MnVO4 (P21/c, monoclinic) | WC | theoretical band gap 0.00 eV
zinc-blende CuBr, +2% uniaxial strain along [111] | WC | theoretical band gap 0.40 eV; vs experiment: unstrained CuBr (F-43m): band gap = 2.94 eV (298 K)
ZrPCl (P3m1, trigonal), +1.2% biaxial strain in the (0001) plane | hybrid DFT (HSE06) | theoretical band gap 2.50 eV
BiAlS3 (R3c) | HSE06@PBE | theoretical band gap 2.02 eV